Simulation summary

We ran DFT-LDA on wurtzite AlN with Sr on 4.17% of the cation sites and Hf on 4.17% of the cation sites (stress-free, one quasi-random Al44Sr2Hf2N48 cell) (remark: the same calculation in r2SCAN+rVV10 missed its lab check) and found that its optical permittivity perpendicular to c is 4.76 and its optical permittivity along c is 4.97. We ran DD-PBE0 on r2SCAN geometries on an interstitial metal impurity, Ru, in hydrogenated amorphous Si with 10 at.% H (charge q = +1, E<sub>F</sub> − E<sub>VBM</sub> = E<sub>g</sub>/2, mean of the per-cell minimum-energy sites) (remark: not checked against measurements; a learned potential made the glass; an electronic state is unsure; charge or spin leaves the guest in some cells; the glass settled further in some cells) and found that its solution energy (against a free Ru atom) is -6.47 eV. We ran r2SCAN+rVV10//rev-vdW-DF2 on SiBrCl<sub>3</sub>/C54-TiSi<sub>2</sub>(111) (Si-terminated) (remark: the same calculation in rev-vdW-DF2 missed its lab check on binding energies) and found that its harmonic free energy of adsorption at 10 Pa (200 °C) is 0.84 eV, its harmonic free energy of adsorption at 10 Pa (300 °C) is 1.09 eV and its harmonic free energy of adsorption at 10 Pa (400 °C) is 1.33 eV. We ran DFT (PBEsol) on AlN (aluminum nitride) (space group P6<sub>3</sub>mc) (wurtzite phase, tensile loading in the [0001] direction under 4 GPa constant confining pressure, remaining stresses relaxed, stress and strain measured from the hydrostatically compressed state) and found that its true tensile stress (at 15% tensile strain) is 44.6 GPa, its true tensile stress (at 17.5% tensile strain) is 46.2 GPa and its true tensile stress (at 20% tensile strain) is 44.7 GPa.